When a (001) slab of CoRh$_{2}$Se$_{4}$ (space group C2/m, No. 12) (Se termination above Co) is calculated with r²SCAN, the E$_{vac}$ − E$_{F}$ is 5.50 eV.
When a (101) slab of BaMn$_{2}$Bi$_{2}$ (space group I4/mmm, No. 139) (a half layer of Ba termination above Mn) is calculated with r2SCAN+rVV10, the direction-averaged surface stress (tensile positive) is -0.2 N/m.
When an O$_{i}$ center in monoclinic ZrO$_{2}$ is calculated with PBE0, the (2+/0) level relative to the valence band maximum is 1.35 eV and the (0/2-) level relative to the valence band maximum is 2.86 eV.
When Cu in dilute solid solution in Zr$_{3}$Al$_{3}$C$_{5}$ (space group P6$_{3}$/mmc, No. 194) is calculated with r²SCAN (remark: it replaces Al; with a chemical potential of -0.5 eV for the replaced atom), the solution enthalpy referenced to the pure solute element is 1.38 eV.